monoclinic Ac₃Tc₂O₁₀ [C2/m, no. 12] by HSE06 → calculated smallest direct gap 1.06 eV
monoclinic Sr₂ScHfAs₄ [P2/m, no. 10] by r²SCAN+rVV10 → absorption cross section per unit volume of a small sphere in water from 400 to 700 nm 19 μm²/μm³, absorption cross section per unit volume of a small sphere in water from 700 to 1350 nm 8.4 μm²/μm³
orthorhombic Pd₃BiSe [Imma, no. 74] by r²SCAN → ΔEf -0.21 eV/atom
triclinic C₁₃H₁₀FNO [P1̄, no. 2] by r²SCAN+rVV10 → hole effective mass at 15° from the normal to the bc plane 5.9 m0, hole effective mass along a direction 13° from [11̄1] 8.5 m0, hole mass mh at 7° off the b-axis 49 m0
orthorhombic BaZnGeSe₄ [Ama2, no. 40] by r²SCAN+rVV10 → bulk modulus B0 32 GPa
monoclinic Ba₆TeSe₂S₃ [C2/m, no. 12] by r²SCAN+rVV10 → dE_g/dP -53.8 meV/GPa, calculated band gap volume deformation potential 2.23 eV, calculated derivative of the smallest direct gap with respect to ln V 2.23 eV, bulk modulus B 41.4 GPa
Sr2Au4GeSb3 [P-4m2] by r²SCAN+rVV10 → 5d orbital population per Au atom (occupied states) 9.7, Au 5d-band center vs. EF (occupied states) -5.14 eV, 4s orbital population per Ge atom (occupied states) 1.8, Ge 4s-band center vs. EF (occupied states) -8.00 eV, 4p orbital population per Ge atom (occupied states) 3.0, Ge 4p-band center vs. EF (occupied states) -3.26 eV
tetragonal strontium copper borate [I4̄2m, no. 121] by r²SCAN+U → NN B–O separation 1.37 Å, NN Cu–O separation 1.93 Å, NN Sr–O separation 2.60 Å